We ran DFT (PBEsol) on an Al atom occupying a Cd lattice site in cubic Ca1 Cd1 F6 Rb2 in Fm-3m, no. 225 (1 in 4) and found that its substitution energy is -2.07 eV.

When an atomically thin sheet of hexagonal Br2 H1 La1 in P6_3/mmc, no. 194 (2 layers) is calculated with r2SCAN+D3(BJ), the IP is 7.44 eV.

When monoclinic Au2 Cs3 K1 P2 in Pm, no. 6 is calculated with hybrid DFT (HSE06), the computed VBM–CBM gap is 1.37 eV.

We ran HSEsol on the (11-20) rhombohedral Hf1 Ni2 Ti1 surface in R-3m, no. 166 (4.1 Å film) (remark: doubtful: it includes the strain energy of another functional's geometry) and found that its E_surf is 2.12 J m⁻².